First-principles data

## In2NAs (space group Pmc21)
BEEF-vdW results
average DOS within approximately ±0.2 eV of the Fermi level: 0.063 states/eV per atom

## Nb2In5 (space group P4/mbm), (100) surface, 15.0 Å film
r2SCAN+D3(BJ) results
average DOS within approximately ±0.2 eV of the Fermi level: 0.632 states/eV per atom

## Al4CuAg2 (space group Imm2)
PBEsol results
average DOS within approximately ±0.2 eV of the Fermi level: 0.338 states/eV per atom
Hill-averaged shear modulus GH: 30.46 GPa
isotropic Young's modulus in the Voigt–Reuss–Hill (VRH) scheme: 83.25 GPa
ν (Hill average): 0.366
longitudinal acoustic velocity (polycrystalline average): 4.922 km s⁻¹
polycrystalline transverse sound velocity: 2.260 km s⁻¹

## Cu2Pt3W (space group P4/mmm), (110) face, 7.8 Å thin film
PBEsol results
average DOS within approximately ±0.2 eV of the Fermi level: 0.708 states/eV per atom

## Ni3CoFe2 (space group Cmmm), (010) face, 20.9 Å thin film
HSE06 results
average DOS within approximately ±0.2 eV of the Fermi level: 0.335 states/eV per atom
spin polarization ratio near the Fermi energy: -30.58 %
highest spin magnetic moment among all atomic sites: 3.418 μ_B

## SnZnSc (space group Pnma), (010) face, 4.3 Å thin film
r2SCAN results
average DOS within approximately ±0.2 eV of the Fermi level: 0.907 states/eV per atom

## Cu4BaAs2 (space group R-3m), (10-10) face, 3.6 Å thin film
HSE06 results
average DOS within approximately ±0.2 eV of the Fermi level: 0.244 states/eV per atom

## Au3Y (space group Pmmn), (001) face, 10.2 Å thin film
HSE06 results
average DOS within approximately ±0.2 eV of the Fermi level: 0.350 states/eV per atom

## Au3Sb2 (space group P-3m1), (0001) face, 8.2 Å thin film
r2SCAN results
average DOS within approximately ±0.2 eV of the Fermi level: 0.433 states/eV per atom

## In4AgY5 (space group P4/mmm), (101) face, 10.5 Å thin film
WC+SOC results
average DOS within approximately ±0.2 eV of the Fermi level: 1.000 states/eV per atom

## Ti3HfAs2P2 (space group P3m1), (11-20) face, 3.6 Å thin film
HSE06 results
average DOS within approximately ±0.2 eV of the Fermi level: 0.330 states/eV per atom

## PdMn2Sc3Ge3 (space group Amm2), (010) face, 5.6 Å thin film
HSE03 results
remark: not the ground state
average DOS within approximately ±0.2 eV of the Fermi level: 0.490 states/eV per atom
spin polarization ratio near the Fermi energy: 51.94 %
highest spin magnetic moment among all atomic sites: 4.148 μ_B

## NbTaHf2Ge2 (space group Immm), (100) face, 3.8 Å thin film
r2SCAN results
average DOS within approximately ±0.2 eV of the Fermi level: 1.331 states/eV per atom

## BiSrAs (space group Cmcm), (001) face, 10.8 Å thin film
optB88-vdW results
remark: doubtful
average DOS within approximately ±0.2 eV of the Fermi level: 0.606 states/eV per atom

## Cu2CaGe (space group P6_3/mmc), (10-10) face, 7.1 Å thin film
PBEsol results
remark: doubtful: this method may have relaxed the cell to another structure than the given one
average DOS within approximately ±0.2 eV of the Fermi level: 0.531 states/eV per atom

## MgZn2 (space group C2/c), (001) surface, 4.8 Å film
PBEsol results
average DOS within approximately ±0.2 eV of the Fermi level: 0.442 states/eV per atom

## Sn13Fe2 (space group P-1), (001) face, 15.7 Å thin film
r2SCAN results
average DOS within approximately ±0.2 eV of the Fermi level: 0.499 states/eV per atom

## MoTa2 (space group C2/m), (100) face, 4.0 Å thin film
r2SCAN results
remark: doubtful
average DOS within approximately ±0.2 eV of the Fermi level: 1.415 states/eV per atom

## GaAg2Ca4 (space group R-3m), (0001) face, 8.3 Å thin film
PBEsol results
average DOS within approximately ±0.2 eV of the Fermi level: 0.680 states/eV per atom

## PdAuSn6Sb2, (100) film, about 12 Å thick (on the ordered crystal's own axes)
LDA results
average DOS within approximately ±0.2 eV of the Fermi level: 0.410 states/eV per atom

## AlCoRhRu (space group P3m1), (11-20) face, 8.2 Å thin film
PBEsol results
average DOS within approximately ±0.2 eV of the Fermi level: 1.217 states/eV per atom
spin polarization ratio near the Fermi energy: -20.56 %
highest spin magnetic moment among all atomic sites: 1.848 μ_B

## ScMoC2, (11-20) film, about 8 Å thick (on the ordered crystal's own axes), with Hf for the outermost Sc
HSE06 results
average DOS within approximately ±0.2 eV of the Fermi level: 0.213 states/eV per atom
spin polarization ratio near the Fermi energy: 91.86 %
highest spin magnetic moment among all atomic sites: 0.968 μ_B

## Cu2Ag (space group I4/mmm), (110) face, 9.6 Å thin film
r2SCAN results
average DOS within approximately ±0.2 eV of the Fermi level: 0.238 states/eV per atom

## AlRhHf (space group Pnma), (010) face, 8.5 Å thin film
vdW-DF3-opt1 results
average DOS within approximately ±0.2 eV of the Fermi level: 0.599 states/eV per atom

## Ru4MoHf5 (space group P4/mmm), (101) face, 12.6 Å thin film
vdW-DF-C09 results
average DOS within approximately ±0.2 eV of the Fermi level: 0.586 states/eV per atom

## SnAg2, (100)-oriented film, approximately 7 Å thick, with Bi on the outermost Sn sites
HISS results
remark: doubtful
average DOS within approximately ±0.2 eV of the Fermi level: 0.170 states/eV per atom

## RhO2 (rhodium(IV) oxide) (space group Pa-3), (110) face, 3.4 Å thin film
r2SCAN results
average DOS within approximately ±0.2 eV of the Fermi level: 0.382 states/eV per atom

## Ti2SnN (space group R3m), (11-20) surface, 9.2 Å film
LDA results
average DOS within approximately ±0.2 eV of the Fermi level: 0.646 states/eV per atom

## La3IrSn3Ge2 (space group P-62m), (10-10) surface, 13.2 Å film
PBEsol results
remark: doubtful: the cells may differ in a second way, such as a distortion that only some of them made, so their differences needn't come from the stated change
average DOS within approximately ±0.2 eV of the Fermi level: 0.505 states/eV per atom

## PtRh2 (space group I4/mmm), (110) face, 9.5 Å thin film
v2-sregTM results
average DOS within approximately ±0.2 eV of the Fermi level: 1.769 states/eV per atom

## Sc5SeS5 (space group P-1), (010) surface, 10.9 Å film
PBEsol results
average DOS within approximately ±0.2 eV of the Fermi level: 0.496 states/eV per atom

## NiTiHf2 (space group P4/mmm), (110) face, 4.4 Å thin film
r2SCAN results
average DOS within approximately ±0.2 eV of the Fermi level: 0.947 states/eV per atom